With r2SCAN molecular dynamics, we obtain for one impact of a neutral 25 eV Ar atom on bare Si(111), with adatoms and rest atoms (2×2) (incident along the normal, on a line that passes 1.28 Å from Si 1.3 Å below the top and 1.35 Å from Si 1.8 Å below the top, slab at 0 K, depths below the host's highest atom, negative above it) (remark: one trajectory, not a mean) a kinetic energy of the slab (at 1.2 fs) of 0.00 eV, a kinetic energy of the slab (at 7.1 fs) of 0.00 eV, a kinetic energy of the slab (at 13 fs) of 0.01 eV, a kinetic energy of the slab (at 19.2 fs) of 0.08 eV, a kinetic energy of the slab (at 25.9 fs) of 1.16 eV and a kinetic energy of the slab (at 27.4 fs) of 1.85 eV.
With optB88-vdW//rev-vdW-DF2, we obtain for the elementary step MoF₅* + H* → MoF₄* + HF* on β-Mo₂N(001) with mixed Mo/N termination (remark: the same calculation in rev-vdW-DF2 missed its lab check; the path's real top is probably higher; only an estimate, as no saddle converged) an activation barrier from the separately adsorbed reactants of 1.62 eV.
With HISS, we obtain for O vacancy with added S near the amorphous ZrO₂/amorphous Al₂O₃ interface (at a depth of 0.1 Å in amorphous Al₂O₃ from interface 1) (remark: one site in one model; the same calculation in HSE06 missed its lab check) a transition level above valence band of amorphous ZrO2 (+2/0) of 2.69 eV.
With r²SCAN, we obtain for vanadium at the silicon position in TiSi (titanium monosilicide) [No. 62] (remark: not checked against measurements) a solution energy (against bulk V and bulk Si) of 2.55 eV.
Calculations on the (Si_Hf + Al_Hf) complex in m-hafnium(IV) oxide (charge 0, spin 1/2, about C1 symmetry, nucleus: O with 1 Si at 1.66 Å and 2 Hf at 2.19 to 2.71 Å, 2.13 Å from the atom with the most spin) with HSE06 (remark: a lower, rearranged state exists) yield an isotropic ¹⁷O hyperfine coupling a of -69.6 MHz, an axial ¹⁷O hyperfine coupling b (A∥ = a + 2b) of -60.3 MHz, a quadrupole coupling eQVzz/h of ¹⁷O of 5.75 MHz, a field-gradient asymmetry η of 0.33, a net spin on the atom (in its Voronoi cell) of 0.359 electrons and a net s spin on the atom (in its PAW sphere) of 0.011 electrons.
With PBEsol, we obtain for randomly placed Zr atoms on Al sites in CuAl2 [I4/mcm] (11.9 per 100 lattice sites, or 18% of the Al sites) (remark: many defects may have changed form on relaxing) a typical distance from Zr to the nearest Zr of 3.19 Å, a typical distance from Zr to the nearest Cu of 2.72 Å, a typical distance from Zr to the nearest Al of 2.83 Å, a typical distance from Cu to the nearest Cu of 2.44 Å, a typical distance from Cu to the nearest Al of 2.47 Å and a typical distance from Al to the nearest Al of 2.73 Å.
Calculations on an In atom (bonded to 5 O; 3.20 Å from the defect) at interstitial H (charge +1; as a hydroxyl; nearest metals Ga at 2.4 Å, In at 2.6 Å, Ga at 3.1 Å, Ga at 3.2 Å and In at 3.2 Å) in indium gallium oxide (amorphous, 1 In per 2 Ga) with r²SCAN (remark: such values missed their lab check, which had only other elements; a learned potential made the glass; includes a lasting rearrangement of the glass) yield a quadrupole coupling C_Q of ¹¹⁵In of 165 MHz and a field-gradient asymmetry η of 0.73.
Calculations on Pr-doped tetragonal (P42/nmc) Hf₀.₅Zr₀.₅O₂ with Pr on 6.25% of cation sites and compensating vacancies on 1.56% of O sites (zero external stress, random alloy modelled by one Hf₁₅Zr₁₅Pr₂O₆₃ SQS) with r2SCAN+rVV10 (remark: the tetragonal cell is distorted, and is tetragonal only on average) yield a volume per cation site of 33.92 Å³.
Calculations on initially adsorbate-free bixbyite Y₂O₃(111) with 6.2 O per nm² swapped for S (A = 1.94 nm² per surface cell) with HSE06//r2SCAN+rVV10 (remark: a rebuilt layer, which a real surface needn't reach) yield a highest occupied level of the slab's upper half (relative to vacuum) of -7.04 eV and a lowest unoccupied level of the slab's upper half (relative to vacuum) of -3.53 eV.
With r2SCAN on r2SCAN+rVV10 geometries, we obtain for a freestanding (100)-oriented Hf₀.₅Zr₀.₅O₂ thin film 6 cation layers thick, cut from the ferroelectric orthorhombic Pca2_1 phase (polar axis c, Hf and Zr in alternate planes, 1×2 cell, bare, doped with 1 Y for Hf and 1 interstitial H per 51 Å² cell, dopants in the middle layers) (remark: not checked against measurements; the doped film is only metastable; its sign can depend on which middle layer the dopants took) a change on doping in the vacuum-level step (face with the higher vacuum level before doping minus face with the lower vacuum level before doping) of -0.33 eV.
Calculations on the product complex of the gas-phase silylation Cu(iPr-amd) + SiH2Cl2 → Cu(SiHCl2) + HiPr-amd (singlet; HiPr-amd: N,N'-diisopropylacetamidine, iPr-amd: N,N'-diisopropylacetamidinate) with r2SCAN-D4//ωB97X-D3(BJ) (remark: not checked against measurements) yield an enthalpy at 298 K relative to the separated reactants of -211.1 kJ/mol.
Calculations on gas-phase dissociative attachment (e + MgCl(NiPr₂) → NiPr₂ + MgCl⁻) with ωB97M-V//ωB97X-D3(BJ) (remark: not checked against measurements) yield a thermochemical threshold energy at 0 K of 1.51 eV.
Calculations on interstitial fluorine diffusion in rhombohedral lanthanum aluminium oxide [No. 167] (path: the lowest for long-range travel within one plane, charge +1) with r²SCAN (remark: rough, as the host's stress is far from linear; depends on the cell's size; a rival form or path lies close; it may have changed its form; not checked against measurements) yield a migration barrier at -1% strain under uniaxial stress along [100] in the most favourable orientation of 2.061 eV and a migration barrier at +1% strain under uniaxial stress along [100] in the most favourable orientation of 2.022 eV.
With r²SCAN, we obtain for RuSi [Pm-3m] (in shear on (123) along [-1-11], other stresses relaxed) (remark: past the first instability in r2SCAN) a volume change (at 17.5% shear strain) of 1.9 %, a volume change (at 21% shear strain) of 2.4 % and a volume change (at 24.5% shear strain) of 2.9 %.
Calculations on a Zn atom (with a share of the trapped electrons; neighbours O at 2.03 and 2.06 Å; H at 1.72 Å; nearest metal Zn at 2.42 Å; 1.52 Å from the defect) at an O vacancy with one H 2.4 Å away (charge -1; as H on metal; the missing O was bonded to 1 In, 1 Ga and 2 Zn; the metals nearest to the vacant site are Zn at 1.5 Å, Zn at 1.6 Å, In at 2.0 Å, Ga at 3.0 Å and Ga at 3.6 Å) in amorphous indium gallium zinc oxide with an atomic ratio of In:Ga:Zn = 1:1:2 with r2SCAN ΔSCF (remark: not checked against measurements; a learned potential made the glass; it may ionize in a larger cell; metals trap two of the electrons, and in HSE06 such forms are almost never as stable as charge +1; includes a lasting rearrangement of the glass; without the cell's charged background, about 0.2 eV higher per unit of positive charge) yield a core-level Zn 2p binding-energy shift (relative to its element's mean in the defect-free film) of 0.01 eV.
Calculations on the (Hf_Si + Ge_Si) complex in beta-trisilicon tetranitride (charge -1, spin 1/2, about C1 symmetry, nucleus: N with 3 Si at 1.72 to 1.76 Å, 3.18 Å from the atom with the most spin) with PBEsol on HSE06 geometries (remark: this charge is never the stable one) yield an isotropic ¹⁴N hyperfine coupling a of 32.2 MHz, an axial ¹⁴N hyperfine coupling b (A∥ = a + 2b) of 1.74 MHz, a quadrupole coupling eQVzz/h of ¹⁴N of -1.94 MHz and a net spin on the atom (in its Voronoi cell) of 0.062 electrons.